First-principles data

NaS$_{4}$V$_{2}$ [C2/m] by GGA-PBEsol → cell volume per atom 17.9 Å³/atom